Computed values

Calculations on TaV2W3 in No. 38 (in the TaNb2W3 lattice) with r²SCAN yield an electronic density of states near the Fermi level (within about 0.2 eV) of 0.946 states/eV per atom and a (ρλ)_avg over directions of 7.717 10⁻¹⁶ Ω m². With WC, we obtain for Mg2AuAg in No. 119 an electronic density of states near the Fermi level (within about 0.2 eV) of 0.208 states/eV per atom and an average vF of 10.77 10⁵ m/s. Calculations on ordered In1.5Ga0.5Te3 in No. 146 with r2SCAN+D3(BJ)-ATM yield an electronic density of states near the Fermi level (within about 0.2 eV) of 0.137 states/eV per atom. With rMS-RPBEl, we obtain for LuCoPO in No. 129 (under biaxial strain of +1.5% in the (001) plane) an electronic density of states near the Fermi level (within about 0.2 eV) of 0.214 states/eV per atom, a spin polarization near the Fermi level of 32.58 % and a maximum spin magnetic moment on a single atom of 0.544 Bohr magnetons. Calculations on LaFe2Ge2 in No. 139 with optB86b-vdW yield an electronic density of states near the Fermi level (within about 0.2 eV) of 0.782 states/eV per atom. Calculations on Mg5PdAl in P4/mmm (on the lattice of Mg5PdIn) with r2SCAN-L yield an electronic density of states near the Fermi level (within about 0.2 eV) of 0.340 states/eV per atom. With MS2, we obtain for ScHfZr2N in P4/mmm an electronic density of states near the Fermi level (within about 0.2 eV) of 0.937 states/eV per atom. Calculations on TiSnTe4 in P3m1 (on the lattice of ZrSnTe4) with HSE12+SOC yield an electronic density of states near the Fermi level (within about 0.2 eV) of 0.133 states/eV per atom. With HSE06, we obtain for V5Cu in No. 65 an electronic density of states near the Fermi level (within about 0.2 eV) of 0.675 states/eV per atom, a shear modulus (VRH average) of 44.03 GPa, a Young's modulus E in the Hill approximation of 122.7 GPa, a ν_VRH of 0.394, a longitudinal wave velocity of the polycrystalline aggregate of 6.066 km s⁻¹ and a speed of sound (shear waves, polycrystal) of 2.539 km s⁻¹. With AM05, we obtain for SrRh3Zn2 in No. 191 an electronic density of states near the Fermi level (within about 0.2 eV) of 1.124 states/eV per atom. With r²SCAN, we obtain for D022 VAl3 in I4/mmm (+0.8% uniaxial strain along [100]) an electronic density of states near the Fermi level (within about 0.2 eV) of 0.215 states/eV per atom, an average vF of 2.025 10⁵ m/s, an energy difference ΔE with respect to the unstrained lattice of 0.591 meV atom⁻¹ and a uniaxial normal stress (compression negative) of 1.622 GPa. With MS0, we obtain for HfPtAl in P63/mmc an electronic density of states near the Fermi level (within about 0.2 eV) of 0.566 states/eV per atom.